First-principles data

formula  case  theory  Hirshfeld charge of the reacting H atom (at the transition state) [e]  Hirshfeld charge of the reacting Ti atom (at the transition state) [e]  Hirshfeld charge of the reacting O atom (at the transition state) [e]  highest occupied level of the slab (after the step, with any gaseous product gone, relative to vacuum) [eV]  lowest unoccupied level of the slab (after the step, with any gaseous product gone, relative to vacuum) [eV]
β-Si3N4(0001) with 6.0 NH2 and 6.0 NH per nm²  reaction N-H* + Ti(C5Me5)(OMe)3 → N-Ti(C5Me5)(OMe)2* + MeOH (first ligand exchange), 1.50 nm² cell  r2SCAN+rVV10  0.07  0.89  -0.21  -3.99  -1.46